Calculated properties

## orthorhombic GeZr2SiO8 (space group Cmmm), ordering with Cmm2 symmetry, 80% of pairs unlike
DFT-PBE results
E − E(Cmm2 order, 60% unlike pairs): 7.197 meV per atom

## orthorhombic Zr3Co2Ni2Si5 (space group Pmm2), in the Ti3Co2Ni2Si5 lattice
DFT-PBE results
density of states within about 0.4 eV of the Fermi energy: 0.347 states/eV per atom

## anti-Ruddlesden–Popper Ba4As2O
DFT-PBEsol results
formation energy from the elements: -1.50 eV/atom

## beta-Si3N4, (0001) plane strained biaxially by +2%, remaining dimensions unchanged
DFT-PBEsol results
calculated direct gap Eg,dir: 4.412 eV
observed: unstrained Si3N4 (γ, spinel, Fd-3m): band gap = 5.05 eV (direct)

## tetragonal ordered Sc0.8In0.2N (space group I4/mmm), +1.5% biaxial strain parallel to (001)
DFT-PBE results
remark: doubtful: the gap is so narrow that the bands may be inverted
hole effective mass (harmonic mean over directions): 0.364 m_0

## monoclinic Gd2Mo3Si4 (space group P21/c)
PBE+U results
cell parameter a: 6.901 Å
b lattice parameter: 6.958 Å
c lattice constant: 6.802 Å
conventional unit cell angle β: 109.0 deg

## tetragonal BaTiO3
DFT-r2SCAN results
remark: doubtful
hole effective mass (harmonic mean over directions): 1.242 m_0

## trigonal YGaO3 (space group P3m1)
RPBE results
remark: doubtful: it relaxed to a cell whose proportions differ from the given one's by over 8%
average volume per atom: 15.1 A^3/atom

## orthorhombic Ru3Co5 (space group Pmm2), -1.5% biaxial strain parallel to (010)
MACE-MPA-0 (machine-learned potential) results
average volume per atom: 11.9 A^3/atom

## cubic Mn3GaP (space group Pm-3m)
DFT-PBE results
remark: not the ground state; without LO-TO splitting
ω_max(Γ): 530 1/cm

## monoclinic ordered Ga0.75In0.25N (space group Cm)
GFN1-xTB (tight binding) results
average volume per atom: 13.9 A^3/atom

## ZrHf3N4 (space group C2/m), on the lattice of ZrTi3N4
DFT (LDA) results
density of states within about 0.2 eV of the Fermi energy: 0.266 states/eV per atom

## rocksalt PbTe (space group Fm-3m)
SevenNet-0 (machine-learned potential) results
bulk elastic modulus: 38 GPa
observed: bulk modulus = 41.1 GPa (303 K)

## monoclinic Pt3CoSi4 (space group P21/m), (010) plane strained biaxially by +3%, remaining dimensions unchanged
DFT (LDA) results
density of states within about 0.4 eV of the Fermi energy: 0.281 states/eV per atom
strain energy Es: 33.27 meV per atom
⟨σ∥⟩ (tension positive): 11.68 GPa

## NaCrO2 (space group C2/m), +3% uniaxial strain along [001], other dimensions held
MACE-MPA-0 (machine-learned potential) results
strain energy Es: 5.925 meV per atom
uniaxial normal stress (compression negative): 5.282 GPa

## tetragonal ordered InP0.8Sb0.2 (space group I-4m2), uniaxial ε_[100] = +2%, ε⊥ = 0
GFN1-xTB (tight binding) results
strain energy Es: 3.239 meV per atom
uniaxial normal stress (compression negative): 1.860 GPa

## rhombohedral NiPd (space group R-3m)
LAK results
density of states within about 0.2 eV of the Fermi energy: 1.022 states/eV per atom
average vF: 3.492 10⁵ m/s
spin polarization near the Fermi level: -73.27 %
largest atomic spin magnetic moment: 0.928 Bohr magnetons

## rhombohedral Li2ZrMoO6 (space group R-3)
DFT (LDA) results
average volume per atom: 10.5 A^3/atom

## cubic perovskite KNiF3
RPBE results
remark: doubtful; without LO-TO splitting
ω_max(Γ): 379 1/cm
observed: highest zone-centre phonon = 458 cm⁻¹ (cubic perovskite, highest of three infrared-active f1u modes, infrared absorption)

## hexagonal La2O3
PET-OMat-S (machine-learned potential) results
elastic modulus C44: 54.99 GPa

## TiTaO4 (space group I-4m2)
SevenNet-0 (machine-learned potential) results
average volume per atom: 12.6 A^3/atom

## rhombohedral MgGa2O4 (space group R3m)
PBE+D3(BJ) results
calculated direct gap Eg,dir: 2.311 eV

## WCoSi (space group Pnma)
DFT-PBE results
density of states within about 0.4 eV of the Fermi energy: 0.705 states/eV per atom

## rhombohedral MgSi2 (space group R-3m), -0.8% uniaxial deformation along [0001]
DFT-PBEsol results
cell parameter a: 3.722 Å
c lattice constant: 14.15 Å
calculated density: 2.361 g/cm^3
average nearest-neighbor distance: 2.532 Å
shortest Si nearest-neighbour distance: 2.381 Å
longest Si bond length in the first coordination shell: 2.381 Å

## Ga4Al3As6P (space group I-4m2)
MACE-MPA-0 (machine-learned potential) results
elastic modulus C44: 48.93 GPa
Hill-averaged Poisson ratio: 0.292
hardness (Vickers, empirical estimate): 5.412 GPa
vL (polycrystal): 5.318 km s⁻¹
aggregate shear-wave velocity VS: 2.882 km s⁻¹
Debye characteristic temperature from elastic data: 336.2 K

## orthorhombic TaNbO5 (space group Pmc21), -1.5% uniaxial deformation along [100]
DFT-PBEsol results
longest O bond length in the first coordination shell: 2.116 Å
average transverse strain: 0.263 %

## monoclinic ordered NiGe0.25Si0.75 (space group P21), -3% biaxial strain parallel to (001)
DFT-PBEsol results
average volume per atom: 12.0 A^3/atom

## cubic Ba2TiSnO6 (space group Fm-3m)
HSEsol results
calculated direct gap Eg,dir: 4.675 eV

## In2GaAlSb4 (space group Pm), -0.8% biaxial strain in the (100) plane
DFT-PBEsol results
longest Sb bond length in the first coordination shell: 2.819 Å
out-of-plane strain normal to (100): 0.809 %

## rhombohedral ordered Al0.5In1.5O3 (space group R3), +0.8% biaxial strain parallel to (0001)
r²SCAN+rVV10 results
calculated direct gap Eg,dir: 2.201 eV

## hexagonal HfMn6Sn6 (space group P6/mmm), -1.5% biaxial strain parallel to (0001)
DFT-PBE results
average volume per atom: 17.0 A^3/atom

## M'-type LuTaO4, (001) plane strained biaxially by +3%, remaining dimensions unchanged
HSE06@PBE results
calculated energy band gap: 6.07 eV